Simulation summary

Crystal  Symmetry  Case  Theory  Remark  Result
H2 Li1 N1  -  Ni_Li in a sheet, dopant: Ni, 25%  r²SCAN  doubtful: the cell isn't fully relaxed  CBM depth below vacuum 3.3 eV
tetragonal Fe1 Nb1 Ni2  I4/mmm  -  HSE06  -  DOS near EF (about ±0.2 eV) 0.300 states/eV per atom; spin polarisation near the Fermi level -22.67 %; maximum site-projected spin moment 2.853 Bohr magnetons